Calculations on the ligand transfer F* + GeCl4 → Cl* + GeFCl3, which hands Cl to a top Hf atom (originally bonded to 5 F and 1 O) on amorphous HfO2 with 6.7 F per nm² (1.19 nm² cell) with RPBE//r²SCAN+rVV10 (remark: r2SCAN+rVV10 missed its lab check on barriers; one patch of a glass that a learned potential made; the barrier may be largely the molecule's release from another site; the surface is metastable, as it has a lower form) yield an energy barrier from the adsorbed state of 0.58 eV, an ETS − E_separated reactants of 0.94 eV, a reverse activation barrier relative to the adsorbed products of 0.39 eV and an overall barrier including desorption (largest rise from any state to a later one) of 0.94 eV.

Calculations on S trapped at a vacancy of W in WN [Pm-3m] (S next to 3 W and 3 N, host N displaced off the lattice sites, including the vacancy's formation, S taken from H2S with release of H2, removed W referred to the pure element) with RPBE on rescaled r²SCAN geometries (remark: not checked against measurements) yield a dissolution energy neglecting zero-point vibrations of 3.71 eV and a solution energy with zero-point vibrational energy (ZPVE) evaluated at the r2SCAN level of 3.65 eV.

With r²SCAN+rVV10 with HSE06 band edges, we obtain for a palladium interstitial (Pd_i) in ordered Ga0.5Al0.5Sb [P-4m2] (chemically ordered alloy) (remark: a lower state may be missing; a further charge may be stable) an only stable charge state of 0.00 e.

Calculations on a C atom (bonded to 1 H at 1.08 Å and 3 Si at 1.85 to 1.86 Å; bonded to the added H; 3.9 Å into the 4H-SiC from the interface at the Si face (0001) of 4H-SiC) at a Si vacancy with added 3 H (charge -1; 3.4 Å into the 4H-SiC from the interface at the Si face (0001) of 4H-SiC) in a stack of SiO2 on polar 4H-SiC surfaces with PBEsol ΔSCF on HSE06 geometries (remark: atoms' shifts narrowly missed their lab check; one small model of the interface) yield a C 1s XPS chemical shift from the mean binding energy in the defect-free 4H-SiC interior of -0.52 eV, a C 1s initial-state shift with respect to the average binding energy in the interior of the 4H-SiC without the defect of -0.81 eV and a C 1s final-state shift with respect to the mean line in the interior of pristine 4H-SiC of 0.29 eV.